formula & symmetry & functional & result \\
\hline
Co10Ge3O16 & R-3m & r2SCAN+U & electron mass (in the ab plane) 0.33 m_e; electron mass (along c) 0.39 m_e \\
SrSn(PO4)2 & C2/m & r²SCAN & electron mass (along b) 0.50 m_e; electron mass (at 13° from a) 0.78 m_e; electron mass (at 13° from the normal to the ab plane) 0.85 m_e \\
NaInSe2 & R-3m & r²SCAN & electron mass (in the ab plane) 0.32 m_e; electron mass (along c) 0.52 m_e \\
P2-type NaCoO2 & - & r2SCAN+U & electron mass (in the ab plane) 1.1 m_e; electron mass (along c) 1.8 m_e \\